First-principles data

MoSe₄Cl in P-1, #2 was studied in r2SCAN+rVV10, where its hole mass (at 15° from [1−11]) equals 1.1 m_e, its hole mass (at 17° from [110]) equals 1.4 m_e and its hole mass (at 15° from [1−1−1]) equals 2.5 m_e. Within r2SCAN+rVV10, C₃₄H₂₈O₂ in P-1, #2 is found to have a hole mass (at 13° from c) of 17 m_e and a hole mass (at 19° from [1−1−1]) of 24 m_e. Na₄AgAuAs₂ in C2/m, #12 was studied in DFT-r2SCAN, where its hole mass (along c) equals 0.18 m_e, its hole mass (along a) equals 1.1 m_e and its hole mass (along b) equals 3.0 m_e. Within r2SCAN+U, Fr₃CoF₆ in P-1, #2 is found to have a hole mass (at 3° from a) of 9.7 m_e and a hole mass (at 26° from [1−1−1]) of 30 m_e. Cs₂MgCdAs₂ in P-4m2, #115 was studied in r2SCAN+rVV10, where its hole mass (in the ab plane) equals 0.42 m_e and its hole mass (along c) equals 4.5 m_e. Within DFT-r2SCAN, Cs4KAg3F12 in I4/mmm is found to have a hole mass (in the ab plane) of 1.6 m_e and a hole mass (along c) of 9.6 m_e. Within r2SCAN+rVV10, Cs₂TeI₄Br₂ in I4/mmm, #139 is found to have a hole mass (in the ab plane) of 0.76 m_e and a hole mass (along c) of 32 m_e. Within r2SCAN+rVV10, CsHoIn₂Br₆ in R3, #146 is found to have a hole mass (in the ab plane) of 1.6 m_e and a hole mass (along c) of 6.2 m_e. NH₄Fe(HPO₃)₂ in P6₃mc, #186 was studied in r2SCAN+U+rVV10, where its hole mass (in the ab plane) equals 1.4 m_e. Within DFT-r2SCAN, Ag₈SF₆ in R-3, #148 is found to have a hole mass (in the ab plane) of 1.6 m_e and a hole mass (along c) of 1.6 m_e. Within r2SCAN+rVV10, Rh₂SeSBr₂ in Cm, #8 is found to have a hole mass (at 3° from [10−1]) of 0.95 m_e, a hole mass (along b) of 1.9 m_e and a hole mass (at 22° from the normal to the ab plane) of 2.5 m_e. AgBO₂ in Cc, #9 was studied in DFT-r2SCAN, where its hole mass (at 34° from the normal to the ab plane) equals 0.62 m_e, its hole mass (at 34° from a) equals 1.2 m_e and its hole mass (along b) equals 16 m_e.